{"formula": "ScInAl", "sg": "P6̄m2", "case": "neutral aluminum monovacancy (VAl), 36-atom cell", "xc": "DFT-HSE06", "density of states N(E) averaged over approximately E_F ± 0.4 eV [states/eV per atom]": 0.365}
{"formula": "V₂GaC MAX phase", "case": "substitutional scandium impurity at the gallium site (Sc_Ga), 1 in 8", "xc": "DFT-r2SCAN", "density of states N(E) averaged over approximately E_F ± 0.4 eV [states/eV per atom]": 0.592}